Nb2 O6 Pb1 [Pbcn]; DFT-PBEsol; bulk modulus 103 GPa
Ag2 Al1 In1 O4 [P-3m1]; DFT-r2SCAN; bulk modulus 145 GPa
Ge1 Mn1 O5 Ti1 [Pnma]; r2SCAN+U; bulk modulus 119 GPa
Ag1 Al1 Se2 [P212121]; r2SCAN+rVV10; bulk modulus 45 GPa
A7 P; r2SCAN+D4; bulk modulus 69 GPa [expt.: bulk modulus 46 GPa (rhombohedral, powder, high-pressure phase, extrapolated to zero pressure, diamond anvil XRD)]
Al1 Li2 Mg12 O16 Sc1 [R-3m]; r2SCAN+rVV10; bulk modulus 161 GPa
K1 O8 Sb1 W2 [P-1]; DFT-r2SCAN; bulk modulus 25 GPa
ordered GeSb0.5As1.5 [Pbam]; r2SCAN+rVV10; bulk modulus 28 GPa
BaNbO3 [P63/mmc]; r2SCAN+rVV10; bulk modulus 161 GPa
B3 Fe1 Ta1 [Cmcm]; DFT-r2SCAN; bulk modulus 269 GPa
Ag5Mn4Ga5CrTe15 [Cm]; DFT-r2SCAN; bulk modulus 44 GPa
C4 Mn1 Sc3 [Immm]; DFT-r2SCAN; bulk modulus 167 GPa
Ge1 In1 P1 Si1 [Pmm2]; r2SCAN+rVV10; bulk modulus 76 GPa
C4 O1 Ti5 [I4/m]; DFT-r2SCAN; bulk modulus 256 GPa
Cd1 I1 [R3m]; r2SCAN+rVV10; bulk modulus 16 GPa
Hf1 S6 Sn3 [R3m]; r2SCAN+rVV10; bulk modulus 36 GPa